Sb5/Ir(111) (not reacted with the substrate) was studied in RPBE (remark: the same calculation in r2SCAN+rVV10 missed its lab check), where its energy difference between heaped or upright and flat-lying structures (former minus latter) equals 2.87 eV. The band of the C-C stretch of CH3 bonded to C (the 2nd highest in wavenumber of 3 such; 2 modes per cell) at the reacting site after the step Cu(acac)2 → Cu(acac)* + acac* on clean Ru(0001) (cell area 1.0 nm²) was studied in r2SCAN+rVV10 (remark: the product may have lower forms), where its mean length of the bonds involved in the stretch equals 1.506 Å, its bond-parallel Cartesian force constant k_∥ between the two bonded atoms equals 17.7 eV/Å² and its assigned motion's contribution to the vibrational band equals 56 %.